Calculated properties

PET-OMAD-S (machine-learned potential) run on C5 Hf1 W1 Zr3 [R3m], +3% uniaxial strain parallel to [11-20] finished: total energy per atom referenced to zero strain = 11.80 meV per atom, uniaxial stress σ (positive in tension) = 10.44 GPa
rigid-ion Morse (force field) run on Mg2 O5 Zn3 [Cm], -0.5% biaxial strain parallel to (001) finished: total energy per atom referenced to zero strain = 0.203 meV per atom, mean in-plane normal stress in the tension-positive convention = -0.562 GPa